With PBEsol, we obtain for the (1 1 0) surface plane of MnAlSi (manganese aluminum silicide) (space group I4mm, no. 107) (8.5 Å film) a net spin moment of 0.33 μ_B/atom.

With r2SCAN+rVV10, we obtain for cadmium substituting for indium in InGaBAs3 (space group Imm2, no. 44) (1 in 5) (remark: doubtful) a net magnetic moment of the simulation cell (spin only) of 0.481 Bohr magnetons and a maximum site-projected spin moment of 0.058 Bohr magnetons.

With r2SCAN, we obtain for neutral antisite silicon on the aluminum sublattice in Al2Si2O7 (space group P21/c, no. 14) (44-atom cell) an avg. 1NN radial relaxation around the defect (+ outward, − inward) of 0.092 Å and a greatest distance moved by any host atom of 0.591 Å.

With PBEsol, we obtain for a neutral interstitial boron atom in Mo-Ir-Rh compound MoIr6Rh (space group P-6m2, no. 187) (24-atom cell, from the pure elements) an E_f of 1.55 eV.